Simulation summary

non-crystalline InGaZnO4, O atom (bonded to 2 In and 1 Ga; 3.87 Å from the defect) at an O vacancy holding two H (charge +2; as one H on metal and a hydroxyl; the missing O was bonded to 2 In, 1 Ga and 1 Zn; nearest metals Ga at 2.0 Å, In at 2.2 Å, Zn at 2.5 Å, In at 2.5 Å and Zn at 3.2 Å) | LAK on r²SCAN geometries (remark: such values missed their lab check; a learned potential made the glass) | nuclear quadrupole coupling constant C_Q of ¹⁷O: 4.17 MHz